Computed values

Compound & Space group & Case & Method & Remark & Defect formation enthalpy ΔH_f [eV] \\
\hline
HfZrN2 & R-3m & neutral N vacancy, 28-atom cell, from the pure elements & r²SCAN & - & 3.72 \\
NbTiSr2O6 & P4/mmm, tetragonal & neutral oxygen monovacancy (next to 2 Ti), 30-atom simulation cell, with respect to the elemental phases & r²SCAN+D3(BJ)-ATM & doubtful: it includes the strain energy of another functional's geometry & 6.63 \\
NiMgO2 & C2/m, monoclinic & neutral nickel monovacancy (site 2 of 2), 24-atom simulation cell, with respect to the elemental phases & vdW-DF2 & doubtful: it includes the strain energy of another functional's geometry & 0.65 \\
In3PAsSb & Cm, monoclinic & neutral indium monovacancy (next to 2 As, 1 P and 1 Sb), 36-atom simulation cell, with respect to the elemental phases & WC & doubtful: it includes the strain energy of another functional's geometry & 2.67 \\